At the r2SCAN meta-GGA level, Ti3NbAl2 in P-3m1 shows a shear modulus of 68 GPa and a Young's modulus of 175 GPa.

According to r2SCAN meta-GGA, AlSiS in Cmcm has a shear modulus of 11 GPa and a Young's modulus of 29 GPa.

At the r2SCAN meta-GGA level, Ti2NbC3 in Pnma shows a shear modulus of 211 GPa and a Young's modulus of 506 GPa.

At the r2SCAN+rVV10 level, MgGa2Te2S2 in R-3m shows a shear modulus of 20 GPa and a Young's modulus of 50 GPa.

At the r2SCAN meta-GGA level, Ba2Zn(PO4)2 in C2/m shows a shear modulus of 23 GPa and a Young's modulus of 62 GPa.

At the r2SCAN meta-GGA level, Fe4Ir in I4/m shows a shear modulus of 88 GPa and a Young's modulus of 230 GPa.

At the r2SCAN meta-GGA level, CuCd2InS4 in I-42m shows a shear modulus of 21 GPa and a Young's modulus of 58 GPa.

According to r2SCAN meta-GGA, Sc5PS4 in Immm has a shear modulus of 62 GPa and a Young's modulus of 156 GPa.

At the r2SCAN meta-GGA level, MnFe5Co6 in Immm shows a shear modulus of 124 GPa and a Young's modulus of 308 GPa.

At the r2SCAN meta-GGA level, TiMnSn4 in P6222 shows a shear modulus of 34 GPa and a Young's modulus of 88 GPa.

At the r2SCAN meta-GGA level, NiPtGe2 in P21/m shows a shear modulus of 65 GPa and a Young's modulus of 172 GPa.

According to r2SCAN+U, Fe6Ti4O15 in P-1 has a shear modulus of 71 GPa and a Young's modulus of 189 GPa.